Calculated properties

Sb5 cluster adsorbed on the bare TiN(111) surface with Ti termination, most favorable adsorption geometry found, cluster unreacted with the surface by r2SCAN+rVV10 (remark: this method missed its lab check; a larger cell may hold a lower, longer shape; the slab's magnetism may be an artefact) => binding energy per atom against isolated adatoms (positive if bound) -0.06 eV, binding energy per atom against free atoms (positive if bound) 4.77 eV, energy to split into adsorbed clusters of 3 and 2 atoms -0.38 eV